First-principles data

HSE06@PBE gives the ordered Ge0.5Sn0.5O2(010) surface in Cmmm, No. 65 (film thickness 13.3 Å) a calculated smallest direct gap of 2.359 eV.
PBEsol predicts that the ScIn3Te4(100) surface in I-42m, No. 121 (film thickness 4.1 Å) has a calculated smallest direct gap of 1.017 eV.